CCSD(T)//PBE0-D3(BJ) gives the gas-phase reaction ZnH2 + H2S → ZnH(SH) + H2 (remark: not checked against measurements; the barrier from the reactants' complex may be much higher) a ΔH‡ (298 K), one step, relative to separated reactants of 61.0 kJ/mol. DFT (r2SCAN) gives an O atom (neighbours Ga at 1.85 Å (which has 2 O), Ga at 1.88 Å (5 O), Ga at 1.93 Å (5 O); 3.0 Å from the defect) at an O vacancy holding one H (charge 0; as H on metal; the missing O was bonded to 3 Ga; nearest metals Ga at 1.8 Å, Ga at 2.1 Å, Ga at 2.3 Å, Ga at 3.2 Å and Ga at 3.3 Å) in a-InGaO (In:Ga = 1:5) (remark: a learned potential made the glass; it may ionize in a larger cell; this form is never the stable one in HSE06) a s-orbital spin population in the atom's PAW sphere of 0.008 electrons and a p-orbital spin population in the atom's PAW sphere of 0.050 electrons. DFT (r2SCAN) gives an O atom (bonded to 2 In and 1 Ga; to 3 In and 1 Ga without the defect; 2.39 Å from the defect) at an O vacancy (charge 0; the missing O was bonded to 4 In; nearest metals In at 1.9 Å, In at 2.1 Å, In at 2.3 Å, In at 3.0 Å and Ga at 3.2 Å) in a-InGaO (In:Ga = 3:1) (remark: such values missed their lab check; a learned potential made the glass; it may ionize in a larger cell) a ¹⁷O quadrupolar coupling constant C_Q of 4.23 MHz and an asymmetry parameter η of the electric field gradient tensor of 0.25. LDA on PBEsol geometries predicts that Ti randomly substituted for Ta in Ta₂N (P3̄m1, trigonal) (12.1 per 100 lattice sites, or 18% of the Ta sites) has an electronic density of states at the Fermi energy, N(E_F) of 0.42 states/(eV atom).